Within r²SCAN with HSE06 band edges, the point defect V_{Sb} in WSb2O6 [P-1] (2i site, fractional coordinates 0.42, 0.37, 0.33, growth regime where this defect forms most readily) is found to have a formation energy ΔE_f with the Fermi level at the center of the bandgap of 3.82 eV.
Within r²SCAN+rVV10, CuSbSe2 [Cm] is found to have an interlayer d-spacing of the bulk of 5.68 Å and a distance of closest approach between atoms of different layers of 3.67 Å.
The (100) surface of MgSO4 [Pnma] (ending in O over S and 3 O, from the bulk band edges) was studied in r²SCAN, where its IP equals 10.43 eV.
An electron trapped by its own lattice distortion in Sr3P4 [Fdd2] was studied in r²SCAN+rVV10 (remark: no self-trapped carrier was found), where its E_trap equals 0.00 eV.
Within HSE, Al on Zn's site next to Cl on Te's site in ZnTe [F-43m] (remark: Al_Zn–Cl_Te(-2) can rearrange into a lower defect; the host may rearrange around Al_Zn–Cl_Te(-2); Al_Zn–Cl_Te can rearrange into a lower defect; the host may rearrange around Cl_Te(-1)) is found to have a pair binding energy (Al_{Zn}• + Cl_{Te}′ + 2 e⁻ → (Al_{Zn}–Cl_{Te})′′, energy released on pairing) of 0.84 eV.
The point defect N_{Te} in HgGa4Sb4Te [R3m] (growth conditions most conducive to defect formation) was studied in r²SCAN+rVV10 with HSE06 band edges, where its formation energy in the 0 charge state with the Fermi level at the valence band maximum equals 2.83 eV and its formation energy in the -1 charge state with the Fermi level at the valence band maximum equals 2.85 eV.
Within r²SCAN+rVV10 with HSE06 band edges, the point defect Ni_{Sn} in kesterite AgCuZnSnSe4 (remark: further charges may be stable) is found to have an unpaired electron number in the q = 0 state of 0.00 and an unpaired electron number in the q = -1 state of 3.
Within r²SCAN with HSE06 band edges, Cu on Mg's site in rock-salt MgSe [Fm-3m] (remark: further charges may be stable) is found to have an emission linewidth at 300 K for electron capture by the 0 charge state of 0.36 eV.